{"formula": "Zr2NTe", "sg": "Pmm2", "xc": "DFT-LDA", "mean atomic volume [Å^3/atom]": 17.5}
{"formula": "In2CS", "sg": "P3m1", "case": "+1% biaxial strain in the (0001) plane", "xc": "MACE-MPA-0 (machine-learned potential)", "mean atomic volume [Å^3/atom]": 21.3}
{"formula": "ilmenite-type zinc metatitanate", "sg": "R-3", "xc": "MACE-MPA-0 (machine-learned potential)", "mean atomic volume [Å^3/atom]": 10.7}
{"formula": "Y4AsO4Cl", "sg": "P2/m", "case": "-1% uniaxial strain along [010]", "xc": "r2SCAN meta-GGA", "mean atomic volume [Å^3/atom]": 17.1}